PtCo (001) surface (C2/m), 13.3 Å thick layer
functional: DFT (PBEsol)
mean distance to the closest neighbouring atom: 2.537 Å
slab thickness between the outermost nuclei: 11.77 Å
minimum distance between any two atoms: 2.510 Å

In6PN5 (10-10) surface (P31m), 16.4 Å thick layer
functional: DFT (PBEsol)
mean distance to the closest neighbouring atom: 2.162 Å
slab thickness between the outermost nuclei: 14.78 Å
minimum distance between any two atoms: 2.050 Å

SnPb2Mg3Se6 (C2/m), (010) surface, 18.5 Å film
functional: r2SCAN meta-GGA
mean distance to the closest neighbouring atom: 2.744 Å
slab thickness between the outermost nuclei: 16.63 Å
minimum distance between any two atoms: 2.578 Å

TiZrSr2O6 (100) surface (I4/m), 11.4 Å thick layer
functional: DFT (PBE)
mean distance to the closest neighbouring atom: 2.058 Å
slab thickness between the outermost nuclei: 10.53 Å
minimum distance between any two atoms: 1.774 Å

Nb2CO (P-6m2), (11-20) surface, 7.5 Å film
functional: DFT (PBE)
mean distance to the closest neighbouring atom: 2.164 Å
slab thickness between the outermost nuclei: 5.780 Å
minimum distance between any two atoms: 2.053 Å

2H-gold (0001) surface, 4.8 Å thick layer
functional: DFT (PBEsol)
mean distance to the closest neighbouring atom: 2.865 Å
slab thickness between the outermost nuclei: 2.508 Å
minimum distance between any two atoms: 2.865 Å

ZrHfN2 (010) surface (C2/m), 6.5 Å thick layer
functional: DFT (PBE)
mean distance to the closest neighbouring atom: 2.155 Å
slab thickness between the outermost nuclei: 4.672 Å
minimum distance between any two atoms: 2.116 Å

Cr2SeTe (P4mm), 2D slab, 3-layer-thick film
functional: rev-vdW-DF2
mean distance to the closest neighbouring atom: 2.473 Å
thickness d from the bottommost to the topmost atom: 16.40 Å
average layer-to-layer distance: 6.418 Å

WHfN2 (11-20) surface (P-6m2), 7.3 Å thick layer
functional: DFT (PBE)
mean distance to the closest neighbouring atom: 2.085 Å
slab thickness between the outermost nuclei: 6.196 Å
minimum distance between any two atoms: 2.014 Å

SnPbSe2Te (R3m), 2D slab, 3-layer-thick film
functional: rVV10
mean distance to the closest neighbouring atom: 2.930 Å
thickness d from the bottommost to the topmost atom: 26.89 Å
average layer-to-layer distance: 9.829 Å

AlAs (aluminum arsenide), (110) surface plane, 14.1 Å thick layer
functional: r2SCAN meta-GGA
mean distance to the closest neighbouring atom: 2.442 Å
slab thickness between the outermost nuclei: 12.48 Å
minimum distance between any two atoms: 2.418 Å

orthorhombic lanthanum gallate (100) surface (Pnma), 11.0 Å thick layer
functional: DFT (PBEsol)
mean distance to the closest neighbouring atom: 2.034 Å
slab thickness between the outermost nuclei: 10.21 Å
minimum distance between any two atoms: 1.887 Å

AgZr2 (001) surface (I4/mmm), 12.1 Å thick layer
functional: DFT (PBE)
mean distance to the closest neighbouring atom: 3.010 Å
slab thickness between the outermost nuclei: 9.840 Å
minimum distance between any two atoms: 3.002 Å

Mo2N (dimolybdenum nitride) (R-3m), (11-20) surface plane, 7.3 Å thick layer
functional: DFT (PBE)
mean distance to the closest neighbouring atom: 2.055 Å
slab thickness between the outermost nuclei: 6.229 Å
minimum distance between any two atoms: 1.950 Å

Ga2Li3 (0001) surface (R-3m), 13.8 Å thick layer
functional: r2SCAN meta-GGA
remark: doubtful
mean distance to the closest neighbouring atom: 2.608 Å
minimum distance between any two atoms: 2.556 Å

Zr3MoN4 (P-6m2), (11-20) surface, 4.7 Å film
functional: DFT (PBE)
mean distance to the closest neighbouring atom: 2.075 Å
slab thickness between the outermost nuclei: 3.037 Å
minimum distance between any two atoms: 2.015 Å

AlGaN2 (100) surface (Pmn21), 4.7 Å thick layer
functional: DFT (PBEsol)
mean distance to the closest neighbouring atom: 1.840 Å
slab thickness between the outermost nuclei: 3.229 Å
minimum distance between any two atoms: 1.797 Å

α-quartz silica (0001) surface (P3121), 9.2 Å thick layer
functional: DFT (PBE)
mean distance to the closest neighbouring atom: 1.608 Å
slab thickness between the outermost nuclei: 8.461 Å
minimum distance between any two atoms: 1.533 Å

CaF2-type cobalt disilicide (111) surface, 12.3 Å thick layer
functional: DFT (PBEsol)
mean distance to the closest neighbouring atom: 2.288 Å
slab thickness between the outermost nuclei: 10.49 Å
minimum distance between any two atoms: 2.272 Å

BiAgOTe (100) surface (P4/nmm), 6.1 Å thick layer
functional: DFT (PBEsol)
mean distance to the closest neighbouring atom: 2.480 Å
slab thickness between the outermost nuclei: 4.619 Å
minimum distance between any two atoms: 2.140 Å

Si2CGe (Cm), (010) surface, 8.6 Å film
functional: DFT (PBEsol)
mean distance to the closest neighbouring atom: 2.011 Å
slab thickness between the outermost nuclei: 8.442 Å
minimum distance between any two atoms: 1.799 Å

Sn2CGe (11-20) surface (P3m1), 3.9 Å thick layer
functional: DFT (PBE)
mean distance to the closest neighbouring atom: 2.221 Å
slab thickness between the outermost nuclei: 3.305 Å
minimum distance between any two atoms: 2.071 Å

GaInN2 (010) surface (Cm), 6.7 Å thick layer
functional: DFT (PBEsol)
mean distance to the closest neighbouring atom: 1.944 Å
slab thickness between the outermost nuclei: 5.406 Å
minimum distance between any two atoms: 1.845 Å

Cd5S3Se2 (11-20) surface (R3m), 6.4 Å thick layer
functional: DFT (PBE)
mean distance to the closest neighbouring atom: 2.539 Å
slab thickness between the outermost nuclei: 4.762 Å
minimum distance between any two atoms: 2.488 Å